Simulation summary

## cubic Pt (space group Fm3̄m), point defect Hᵢ, another low site, H next to 3 Pt, 1.71 Å from the nearest ideal Pt site
r2SCAN results
remark: run without spin, though r2SCAN would give the crystal moments
shortest H-Pt distance: 1.78 Å